Calculated properties

Germanium replacing silicon in beta-Si3N4 (neutral, 1e20 defects/cm³, averaged over directions) was studied in PBEsol (partly with r2SCAN force constants) + T-matrix and Boltzmann transport (remark: the same calculation in r2SCAN missed its lab check; this method makes the pure crystal's conductivity far too high), where its thermal resistivity increment ΔW (300 K) equals 5.1 m K/kW.